First-principles data

| crystal | case | theory | remark | log10 of the ratio of the uptake rate on Pt(111) to that on SiO$_2$ at 150 °C | log10 of the ratio of the uptake rate on Pt(111) to that on SiO$_2$ at 250 °C | log10 of the ratio of the uptake rate on Pt(111) to that on SiO$_2$ at 350 °C |
|---|---|---|---|---|---|---|
| clean Pt(111) compared with amorphous SiO$_2$ with an OH density of 4.1 nm⁻² | initial uptake of bis(tert-butylimido)bis(dimethylamido)molybdenum with no inhibitor, at 10 Pa precursor | transition-state theory on rev-vdW-DF2//r2SCAN+rVV10 (no better than guessing on published processes) | this method missed its lab check on sticking probabilities; first steps on ideal surfaces, not a film's selectivity; one patch of a glass that a learned potential made; the slab has a lower form; this approach missed its lab check on selectivity; uptake on Pt(111) may be too high; uptake on SiO2 may be too high | 0.0 | 0.0 | 0.0 |